## (001)-oriented stannite Cu₂MgSe₄Sn surface
DFT (r2SCAN) results
surface energy per unit area: 0.28 J/m^2

## I₃TeTl [#14]
r2SCAN+rVV10 results
bulk modulus B_0: 14 GPa

## Hg3SbI2Cl [Pm]
r2SCAN+rVV10 results
heat of formation: -0.34 eV atom⁻¹

## CuIn₃P₂Te₂ [#115]
r2SCANh results
calculated VBM–CBM gap: 0.82 eV

## BiSe₂Tl [#166]
r2SCAN+rVV10 results
heat of formation: -0.51 eV atom⁻¹

## antiperovskite AsMg₃N
TASK results
calculated difference between the minimum direct gap and the fundamental gap with the TASK functional: 0.00 eV

## Cu₆MoO₈ [#200]
DFT (r2SCAN) results
heat of formation: -0.93 eV atom⁻¹

## Hf6Co16Ge7 [Fm-3m]
r2SCAN, for the best-conducting or the mean polarisation results
remark: above a zero of ε1 at 0.17 eV that is too damped to count
lowest plasmon energy (best-conducting or mean polarization): 19.07 eV

## Ni5SbTe2 [I4/mmm]
r2SCAN+rVV10 results
heat of formation: -0.19 eV atom⁻¹

## Co3AlSi5 [C2/c]
DFT (r2SCAN) results
heat of formation: -0.38 eV atom⁻¹

## IrSm₄Tl [#216]
DFT (r2SCAN) results
heat of formation: -0.58 eV atom⁻¹

## LiSSb [#129]
HSEsol results
density: 4.00 g/cm^3
energy relative to competing phases: 44 meV/atom